compound  space group  case  functional  result
MoW₆  R3̄, No. 148  -  r2SCAN  DOS within ~0.2 eV of EF 0.392 states/eV per atom
Nb₂HfN₃  P2/m, No. 10  pressurized to 15 GPa  revTPSS  DOS within ~0.4 eV of EF 0.382 states/eV per atom
SiGe  P63/mmc  -  PBEsol  ΔEf 0.28 eV atom⁻¹
Gd₂SSe₂  P6̄m2, No. 187  -  PBE  computed band gap 0.20 eV